DFT results

Calculations on Y on Hf's site in monoclinic HfO2 (P21/c) (charge -1) with GGA-PBEsol yield an on-site force constant of Y along the softest direction of 17.7 eV/Å², an on-site IFC of Y (intermediate axis) of 20.3 eV/Å² and a largest eigenvalue of the on-site force-constant matrix of Y of 21.3 eV/Å².